When the B$_{Si}$-O$_{i}$ complex in 4H-CSi (4H polytype, charge -1, Cs symmetry, local vibrational mode: the 5th highest of 5, mainly a stretch of C-B, in a phonon gap) is calculated with DFT (r2SCAN) (remark: its lab check passed, but had no case like this), the harmonic wavenumber is 656 cm⁻¹, the harmonic vibrational frequency with the defect's ¹¹B replaced by ¹⁰B is 670 cm⁻¹ and the ω$_{harm}$ (one ¹²C → ¹³C, 1.75 Å from defect B) is 650 cm⁻¹.
We ran DFT (r2SCAN) on the Be$_{In}$-P$_{In}$ complex in InP (charge -1, Cs symmetry, local vibrational mode: the 3rd highest of 13 found about its light atoms) (remark: further local modes may be missing; the cell may be too small) and found that its harmonic wavenumber is 454 cm⁻¹ and its harmonic frequency calculated in the 64-atom host supercell with one k-point is 452 cm⁻¹.
We ran RPBE at r2SCAN's lattice on the Ga$_{Zn}$-N$_{O}$ complex in OZn (charge 0, Cs symmetry, local vibrational mode: the 3rd highest of 4, mainly a stretch of Zn-N) (remark: its lab check passed, but had no case like this; may lie within the host's longitudinal optical band) and found that its harmonic wavenumber is 597 cm⁻¹.
We ran rev-vdW-DF2 on the band of the torsion of OH bonded to Si (one mode per cell) at the reacting site before the step O-MoCl4* + BEt3 → O-MoEtCl3* + BEt2Cl (earlier: MoCl5 binds at O-H and loses Cl as HCl) on alpha-cristobalite SiO$_{2}$ (101) surface carrying 4.9 × 10¹⁴ single silanols/cm² (1.6 nm² supercell) (remark: such values missed their lab check in r2SCAN+rVV10) and found that its harmonic wavenumber is 504 cm⁻¹.
When the P$_{N}$-Ga$_{i}$ complex in GaN (charge +1, C1 symmetry, local vibrational mode: the 4th highest of 4 found about its light atoms, mostly of atoms other than the defect's P, in a phonon gap) is calculated with DFT (r2SCAN) (remark: its lab check passed, but had no case like this), the harmonic wavenumber is 362 cm⁻¹.
We ran r2SCAN+rVV10 on a gain peak (mostly the Si-H stretch of SiH2 bonded to Cl and Ge; the higher in wavenumber of 2 such) in the infrared difference spectrum (after less before, reacting groups only, field normal to the surface, 20 cm-1 line width) of the step SiH3Cl(g) → SiH2Cl* + H* (at the two atoms of one dimer (bare Si and bare Ge)) on clean Si(001)-2×1 (2.4 nm² cell) (remark: the product may have lower forms) and found that its harmonic wavenumber is 2231 cm⁻¹.
When the N$_{P}$-H$_{i}$ complex in GaP (charge -1, C2v symmetry, local vibrational mode: the 3rd highest of 6, a bend or wag of H across its bonds to Ga and Ga) is calculated with HSE06 at r2SCAN's lattice (remark: the cell may be too small), the harmonic frequency calculated in the 64-atom host supercell with one k-point is 798 cm⁻¹.
We ran RPBE at r2SCAN's lattice on Li on Hf's site in monoclinic HfO2 in P21/c (charge -1, C1 symmetry, local vibrational mode: the only one, mainly a stretch of O-O) (remark: its lab check passed, but had no case like this; may lie within the host's longitudinal optical band) and found that its harmonic wavenumber is 837 cm⁻¹.
When the band of the bend of OH bonded to two Al (the 2nd highest in wavenumber of 4 such; one mode per cell) at the reacting site after the step O-SiMe3* + ZnEt2 → O-ZnEt* + SiMe3Et (earlier: SiMe3(NMe2) binds at O-H and loses NMe2 as HNMe2) on hydroxyl-terminated α-Al$_{2}$O$_{3}$(0001) (15.3 μ-OH/nm²) (1.4 nm² supercell) is calculated with rev-vdW-DF2 (remark: such values missed their lab check in r2SCAN+rVV10; the product may have lower forms), the harmonic wavenumber is 930 cm⁻¹.
We ran r2SCAN+rVV10 on a gain peak (mostly the bend of CH bonded to two C and Ru; the 2nd highest in wavenumber of 3 such) in the infrared difference spectrum (after less before, reacting groups only, field normal to the surface, 20 cm-1 line width) of the step RuCp2 → C10H9Ru* + H* (RuCp2 dissociates at a C-H bond of a ring) on Ir(111) surface with a (2×2) overlayer of O in fcc hollows at 0.25 ML coverage (1.0 nm² supercell) (remark: such values missed their lab check in r2SCAN+rVV10; the product may have lower forms) and found that its harmonic wavenumber is 1078 cm⁻¹.
When the band of the umbrella of CH3 bonded to Mo and Si (mixed with the antisymmetric deformation of CH3 bonded to Mo and Si; 3 modes per cell) at the reacting site before the step Cl* + SiMe3* → SiMe3Cl (earlier: SiMe3Cl dissociates at its bond to Cl) on pristine Mo(110) slab (1.1 nm² supercell) is calculated with DFT-PBEsol (remark: such values missed their lab check in r2SCAN+rVV10), the intensity-weighted average harmonic wavenumber is 1271 cm⁻¹.
We ran RPBE at r2SCAN's lattice on Zr on Y's site next to interstitial O in cubic Y2O3 in Ia-3 (charge -1, C1 symmetry, local vibrational mode: the 3rd highest of 3, mostly of atoms other than the defect's O) (remark: its lab check passed, but had no case like this; may lie within the host's longitudinal optical band) and found that its harmonic wavenumber is 619 cm⁻¹.